crystal & case & theory & remark & result \\
\hline
otherwise clean Si0.5Ge0.5(001)-(2×1) coherently strained to Si (−2.0% strain) & reaction SiH2* → SiH* + H* (decomposition of an adsorbed fragment; the group's H moves to a surface Si atom that is two bonds from its site) bridging the two atoms of one dimer (Si and Si), 2.36 nm² supercell & r²SCAN+rVV10 & one random arrangement of the alloy & TS bond length of the Si–H bond that is cleaved 2.05 angstrom; lower bound on ν_imag at the transition state 801 cm-1 \\
H-passivated GaP(001) 2×2 surface & reaction Si2H6(g) + H* → SiH3* + SiH4(g) (exchange with a surface group; the molecule's Si atom bonds to the surface group's H atom, and the rest of the molecule stays on the surface) at a surface P atom, H:dimer ratio 1:1, 1.18 nm² cell & r²SCAN+rVV10 & - & saddle-point distance R(Si···H) of the bond formed in the reaction 1.69 angstrom; Si-Si distance at the transition state (a bond that the reaction breaks) 2.78 Å; TS bond length of the scissile P-H bond 1.87 angstrom; lower bound on the magnitude of the TS imaginary frequency 775 cm-1 \\